Simulation summary

ZnInGaO4 [R3m], interstitial H / HSE06 / nearest-neighbour H–O distance, charge state +1: 0.96 Å
methylated amorphous SiO2 (a model of SiOCH), with 2.8 Si-CH3 and 1.4 OH per nm², reaction OH* + BuPO3H2 → O2P(OH)Bu* + H2O (BuPO3H2 = butylphosphonic acid), 1.45 nm² cell / HSE06-D3(BJ)//r²SCAN+rVV10 (remark: not checked against measurements; one patch of a glass that a learned potential made; the slab may have a lower form) / reaction energy from the separated reactants to the adsorbed products: -0.90 eV / reaction energy between isolated reactants and isolated products: -0.42 eV / energy of the separated products relative to the separated reactants, with surface annealing: -0.56 eV / desorption energy of the gaseous by-product: 0.48 eV